First-principles data

| Formula | Symmetry | System | Method | Remark | VBM depth below vacuum [eV] | observed |
|---|---|---|---|---|---|---|
| AlN(112̄0) slab | - | 6.3 Å film | DFT (PBEsol) | - | 5.90 | AlN (P63mc): ionisation energy 9.5 eV (air-exposed epitaxial film, unchanged after sputter and anneal, synchrotron ARUPS) |
| orthorhombic ordered MoSe₀.₅Te₁.₅ | Pmn2₁ | nanosheet, 1 layer | vdW-DF-cx | doubtful | 4.94 | - |
| chalcopyrite MgGeP₂(110) slab | - | 8.2 Å film | SCAN | - | 5.60 | - |
| zinc-blende GaN(110) slab | - | 9.7 Å film | LAK | - | 6.03 | GaN (P63mc): ionisation energy 7.5 eV (p-type; sum of electron affinity and band gap) |